Compound & System & Theory & Remark & Passivation reaction energy (negative if exothermic) exchanging atoms with H2 molecules (Fermi level at mid-gap of monolayer MoS2) [eV] \\
\hline
H-decorated O dangling bond at an Al–O–Al site near the interface of monolayer MoS2 capped with amorphous Al2O3 & at a depth of 2.1 Å in amorphous Al2O3 from interface 2 & HSE06+D3(BJ) & one site in one model; a lower structure may be missing; not checked against measurements & -2.42 \\